First-principles data

compound	space group	functional	result
Na$_3$LiFeH$_6$	R$\bar{3}$c, rhombohedral	r2SCAN+rVV10	ΔH$_f$ -0.3 eV atom⁻¹
Ba$_4$Bi$_3$SnO$_{12}$	R$\bar{3}$, rhombohedral	r2SCAN+rVV10, from the optical spectrum	free-carrier plasma energy 2.28 eV